Simulation summary

AlIn3Se4 in Pm-3m by AM05 (remark: doubtful: the cell and its end members may not have kept one structure) => energy of mixing from InSe and AlSe in the Fm-3m structure 37.28 meV/atom